First-principles data

We ran PBE+U on K<sub>2</sub>TaSbO<sub>6</sub> (Fm-3m) and found that its electron band mass is 0.34 m_0.

We ran DFT (PBEsol) on InGaO3 (R-3) (-0.5% biaxial strain in the (0001) plane) and found that its electron band mass is 0.18 m_0.

We ran GFN1-xTB (tight binding) on ordered Sn<sub>0.5</sub>Ge<sub>0.5</sub>Si<sub>2</sub>N<sub>4</sub> (Pm) (uniaxial strain ε = +1.2% along [100]) and found that its electron band mass is 1.46 m_0.

We ran DFT (PBEsol) on B-Nb2O5 (C2/c) (-1% uniaxial strain along [010]) and found that its electron band mass is 1.13 m_0. Experimentally, Nb2O5 (α) has an electron mass of 4 m_e (oxygen-deficient, n-type, Seebeck effect).

We ran DFT (PBEsol) on ordered W<sub>0.75</sub>Mo<sub>0.25</sub>O<sub>3</sub> (P4/mmm) (remark: doubtful: the gap is so narrow that the bands may be inverted) and found that its electron band mass is 0.21 m_0.

We ran non-SCC DFTB+LJ (tight binding) on boron nitride (P6<sub>3</sub>/mmc) ((0001) biaxial strain, ε = +2.4%) and found that its electron band mass is 0.66 m_0.

When TiWO<sub>5</sub> (I4mm) (same cell size and shape as SnWO<sub>5</sub>) is calculated with DFT (PBEsol) (remark: doubtful), the electron band mass is 0.39 m_0.

When ordered Hf<sub>0.25</sub>Ti<sub>0.75</sub>O<sub>2</sub> (Cm) ((100) biaxial strain, ε = +2%) is calculated with GFN1-xTB (tight binding), the electron band mass is 2.91 m_0.

We ran DFT (LDA) on ScIn<sub>2</sub>GaO<sub>6</sub> (R3) and found that its electron band mass is 0.29 m_0.

When rutile nickelous fluoride (P4<sub>2</sub>/mnm) is calculated with DFT (LDA), the electron band mass is 2.21 m_0.

We ran DFT (PBE) on Ti<sub>2</sub>N<sub>2</sub>O (Cmc2<sub>1</sub>) (uniaxial [100] strain of +2%, laterally clamped) (remark: doubtful: the k-points may have missed a band edge, or a crossing of bands) and found that its electron band mass is 1.03 m_0.

We ran DFT (PBE) on GeSiO4 (P63) (at 3 GPa) and found that its electron band mass is 0.54 m_0.

We ran PBE+SOC on rutile germanium(IV) oxide (P4<sub>2</sub>/mnm) (pressurized to 12 GPa) and found that its electron band mass is 0.27 m_0.

When ditantalum pentoxide (Cmmm) (uniaxial strain ε = +0.8% along [100]) is calculated with DFT (r2SCAN) (remark: doubtful), the electron band mass is 0.43 m_0.

When Mg2GeSiN4 (P21) is calculated with PBE+D3(BJ), the electron band mass is 0.30 m_0.

When ordered In<sub>0.25</sub>Ga<sub>0.75</sub>Te (P3m1) is calculated with PBE+rVV10L (remark: doubtful: the gap is so narrow that the bands may be inverted), the electron band mass is 0.06 m_0.

We ran DFT (PBEsol) on ordered LiIn<sub>0.5</sub>Al<sub>0.5</sub>S<sub>2</sub> (I-4) and found that its electron band mass is 0.36 m_0.

We ran DFT (PBEsol) on Sc<sub>4</sub>YInN<sub>6</sub> (Pm) and found that its electron band mass is 0.25 m_0.

When an atomically thin sheet of Ga₃TeSeS is calculated with DFT (PBE), the electron band mass is 0.20 m_0.

We ran LDA+SOC on half-Heusler TaFeSb (F-43m) and found that its electron band mass is 0.35 m_0.

We ran DFT (LDA) on Sr<sub>3</sub>SnTi<sub>2</sub>O<sub>9</sub> (P-3m1) and found that its electron band mass is 1.12 m_0.

We ran DFT (PBEsol) on orthorhombic dibarium silicate (pressurized to 6 GPa) and found that its electron band mass is 0.65 m_0.

When K<sub>3</sub>MoI<sub>6</sub> (Fm-3m) (same cell size and shape as K<sub>3</sub>MoBr<sub>6</sub>) is calculated with DFT (PBE) (remark: doubtful), the electron band mass is 0.84 m_0.

We ran SCAN on GaSc<sub>2</sub>BN<sub>4</sub> (P3m1) and found that its electron band mass is 0.31 m_0.